Simulation summary

Crystal & Symmetry & Case & Functional & Result \\
\hline
copper hydroxyfluoride(010) surface & P2_1/c & CuF termination above OH & r²SCAN+rVV10 & moment within spheres of topmost atoms (Cu) 0.64 μB \\
marcasite-type nickel diselenide(010) surface & - & Se termination above Ni & r²SCAN & moment within spheres of topmost atoms (Ni) 1.11 μB \\
CrSnO4(010) surface & Cmmm & O termination above CrSnO2 & r²SCAN & moment within spheres of topmost atoms (Cr) 1.72 μB \\
Fe2AlO4 spinel & Fd-3m & (111) surface, ending in half a plane of Fe over Al & r²SCAN & moment within spheres of topmost atoms (Fe) 3.20 μB \\
SrRhF6 & P-1 & (10-1) surface, ending in F over F, F and SrRh & r²SCAN & moment within spheres of topmost atoms (Rh) 0.58 μB \\
V3Zn2(101) surface & I4/mmm & Zn termination above V & r²SCAN & moment within spheres of topmost atoms (V) 1.56 μB \\
Bi4MnS7(31-1) surface & C2/m & S termination above Bi & r²SCAN & moment within spheres of topmost atoms (Mn) 4.23 μB \\
Ba3CoRu2O9 & Cmcm & (110) surface, ending in half a plane of Ba2Co2 over O & r²SCAN+U & moment within spheres of topmost atoms (Co) 2.30 μB; moment within spheres of topmost atoms (Ru) 1.38 μB \\
FePd2(103) surface & I4/mmm & FePd2 termination above FePd2 & r²SCAN & moment within spheres of topmost atoms (Pd) 0.26 μB; moment within spheres of topmost atoms (Fe) 3.37 μB \\
Rb2WCl6 & C2/m & (20-1) surface, ending in RbCl3 over W & r²SCAN+U+rVV10 & moment within spheres of topmost atoms (W) 1.26 μB \\
MgTi5O10(101) surface & P2_1/m & 4 O termination above MgTiO2 & r²SCAN & moment within spheres of topmost atoms (Ti) 0.60 μB \\
MnRu(110) surface & Pm-3m & MnRu termination above MnRu & r²SCAN & moment within spheres of topmost atoms (Mn) 3.83 μB \\
CeAg2Ge2(001) surface & I4/mmm & a half layer of Ag termination above Ge & r²SCAN & moment within spheres of topmost atoms (Ce) 0.99 μB \\
VCoGe & Pnma & (210) surface, ending in Ge over V & r²SCAN & moment within spheres of topmost atoms (V) 1.30 μB; moment within spheres of topmost atoms (Co) 1.28 μB \\
vanadium monosulfide(10-12) surface & P6_3/mmc & S termination above 2 V & r²SCAN & moment within spheres of topmost atoms (V) 2.20 μB \\
MnHfO3 & R-3 & (0001) surface, ending in Mn over 3 O & r²SCAN+U & moment within spheres of topmost atoms (Mn) 3.95 μB \\
Mn2TaSe6(40-1) surface & C2/m & Se (out of MnSe) termination above Mn (out of MnSe) and Se & r²SCAN+rVV10 & moment within spheres of topmost atoms (Mn) 3.61 μB \\
Ca2Co3O8 & P-1 & (010) surface, ending in O over O and Ca & r²SCAN+U & moment within spheres of topmost atoms (Co) 0.63 μB \\
AlWO4(111) surface & Cmmm & 2 O termination above AlW & r²SCAN+U & moment within spheres of topmost atoms (W) 0.34 μB \\
cubic Laves phase PuRh2(110) surface & - & a half layer of PuRh termination above Rh, PuRh, Rh, PuRh, Rh, PuRh and Rh & r²SCAN & moment within spheres of topmost atoms (Pu) 4.38 μB \\
Ce4NS3Cl3 & Cmc21 & (010) surface, ending in S over 2 Cl & r²SCAN & moment within spheres of topmost atoms (Ce) 0.94 μB \\
Cs2KMoF6(100) surface & Fm-3m & a half layer of Cs termination above F & r²SCAN+U & moment within spheres of topmost atoms (Mo) 1.72 μB \\
RbNiBr3 & P63/mmc & (11-20) surface, ending in Br over RbNiBr & r²SCAN+U+rVV10 & moment within spheres of topmost atoms (Ni) 1.63 μB \\
Ca3CrN3(001) surface & Cmcm & Ca3CrN3 termination above Ca3CrN3 & r²SCAN & moment within spheres of topmost atoms (Cr) 0.05 μB \\